Formula	Space group	Case	Method	Remark	Result
NiPtSn2	P-3m1	at the lattice parameters of NiPtBi2	PBEsol	-	lowest optical-branch frequency at the BZ center (negative for an imaginary mode) 82.65 1/cm
ZnGa2S4	P-42m	-	PBEsol	without LO-TO splitting	highest phonon wavenumber at q = 0 (without LO–TO splitting) 356 1/cm